First-principles data

According to r²SCAN+rVV10, CTe2 (Cmce) has an onset of strong absorption (10 per μm) of 1.309 eV, a reflectance at 589 nm of 41.28 %, a refractive index at 589 nm of 3.067, an extinction coefficient at 589 nm of 2.086, a refractive index at 193 nm of 2.081 and an extinction coefficient at 193 nm of 0.812.
According to HSE06, La2Ba2O5 (P21/c) has an onset of strong absorption (10 per μm) of 5.798 eV, a reflectance at 589 nm of 11.55 %, a refractive index at 589 nm of 2.029, an extinction coefficient at 589 nm of 0.000, a refractive index at 193 nm of 2.823 and an extinction coefficient at 193 nm of 0.555.
According to MS1, Pb3MgS2SeTe (I4mm) (+1.6% [110] uniaxial strain) has an onset of strong absorption (10 per μm) of 1.610 eV, a reflectance at 589 nm of 46.43 %, a refractive index at 589 nm of 4.661, an extinction coefficient at 589 nm of 1.661, a refractive index at 193 nm of 1.264 and an extinction coefficient at 193 nm of 1.820.
At the HSE06 level, AgGaO2 (Pna21) (+1% biaxial strain in the (100) plane) shows an onset of strong absorption (10 per μm) of 3.621 eV, a reflectance at 589 nm of 15.52 %, a refractive index at 589 nm of 2.283, an extinction coefficient at 589 nm of 0.177, a refractive index at 193 nm of 1.999 and an extinction coefficient at 193 nm of 0.571.
According to MN15-L, Pb2SrTe3 (P-3m1) has an onset of strong absorption (10 per μm) of 2.162 eV, a reflectance at 589 nm of 43.33 %, a refractive index at 589 nm of 4.827, an extinction coefficient at 589 nm of 0.338, a refractive index at 193 nm of 1.120 and an extinction coefficient at 193 nm of 1.521.
At the HSE06 level, GaPtTiLi (F-43m) (constrained to the LiZrPtGa lattice) shows an onset of strong absorption (10 per μm) of 1.926 eV, a reflectance at 589 nm of 58.74 %, a refractive index at 589 nm of 6.728, an extinction coefficient at 589 nm of 2.346, a refractive index at 193 nm of 1.211 and an extinction coefficient at 193 nm of 2.592.
According to evGW0@r²SCAN, NbAlF8 (Amm2) has an onset of strong absorption (10 per μm) of 10.94 eV, a reflectance at 589 nm of 2.760 %, a refractive index at 589 nm of 1.399, an extinction coefficient at 589 nm of 0.000, a refractive index at 193 nm of 1.449 and an extinction coefficient at 193 nm of 0.000.
According to HSE06, MgCd3S3Se (Amm2) has an onset of strong absorption (10 per μm) of 3.515 eV, a reflectance at 589 nm of 18.32 %, a refractive index at 589 nm of 2.496, an extinction coefficient at 589 nm of 0.002, a refractive index at 193 nm of 2.818 and an extinction coefficient at 193 nm of 1.689.
At the HSE06 level, orthorhombic PbCsBr3 (Pnma) (under uniaxial strain of -2.4% in the [010] direction, other dimensions fixed) shows an onset of strong absorption (10 per μm) of 4.638 eV, a reflectance at 589 nm of 11.74 %, a refractive index at 589 nm of 2.042, an extinction coefficient at 589 nm of 0.000, a refractive index at 193 nm of 1.839 and an extinction coefficient at 193 nm of 1.522.
At the HSE06 level, PbCd2Se2Te (P3m1) (constrained to the Cd2HgSe2Te lattice) shows an onset of strong absorption (10 per μm) of 2.264 eV, a reflectance at 589 nm of 27.68 %, a refractive index at 589 nm of 3.170, an extinction coefficient at 589 nm of 0.378, a refractive index at 193 nm of 1.464 and an extinction coefficient at 193 nm of 1.827.
At the PBEsol level, NaLi2MoO4 (I-4) shows an onset of strong absorption (10 per μm) of 4.470 eV, a reflectance at 589 nm of 10.01 %, a refractive index at 589 nm of 1.923, an extinction coefficient at 589 nm of 0.059, a refractive index at 193 nm of 2.296 and an extinction coefficient at 193 nm of 0.761.
According to rSCAN, VSc2AsO8 (Amm2) has an onset of strong absorption (10 per μm) of 4.196 eV, a reflectance at 589 nm of 12.33 %, a refractive index at 589 nm of 2.083, an extinction coefficient at 589 nm of 0.000, a refractive index at 193 nm of 2.189 and an extinction coefficient at 193 nm of 1.014.
At the PBEsol level, ST12 Ge (biaxial ε_∥ = +3%, (100) plane) shows an onset of strong absorption (10 per μm) of 0.943 eV, a reflectance at 589 nm of 64.54 %, a refractive index at 589 nm of 5.379, an extinction coefficient at 589 nm of 4.470, a refractive index at 193 nm of 0.746 and an extinction coefficient at 193 nm of 2.411. Experiment gives unstrained Ge (diamond, Fd-3m) a refractive index of 4 (298 K).
According to PBEsol, MgGeF6 (P-31c) (constrained to the MgTiF6 lattice) has an onset of strong absorption (10 per μm) of 6.490 eV, a reflectance at 589 nm of 3.408 %, a refractive index at 589 nm of 1.453, an extinction coefficient at 589 nm of 0.000, a refractive index at 193 nm of 1.657 and an extinction coefficient at 193 nm of 0.147.
According to LC-ωPBE, SiSSe (P21/c) (+1% [001] uniaxial strain) has an onset of strong absorption (10 per μm) of 9.113 eV, a reflectance at 589 nm of 9.159 %, a refractive index at 589 nm of 1.868, an extinction coefficient at 589 nm of 0.000, a refractive index at 193 nm of 2.068 and an extinction coefficient at 193 nm of 0.000.
According to PBEsol, Bi2Ca5O2 (P4/mmm) (under biaxial strain of +3.6% in the (001) plane, other dimensions fixed) has an onset of strong absorption (10 per μm) of 1.472 eV, a reflectance at 589 nm of 32.95 %, a refractive index at 589 nm of 3.259, an extinction coefficient at 589 nm of 1.142, a refractive index at 193 nm of 1.046 and an extinction coefficient at 193 nm of 1.527.